Within DFT-r2SCAN, Np<sub>2</sub>K<sub>2</sub>S<sub>5</sub> (Cmce) is found to have a nearest-neighbour bond length d(Np–S) of 2.70 Å and a nearest-neighbour bond length d(K–S) of 3.14 Å.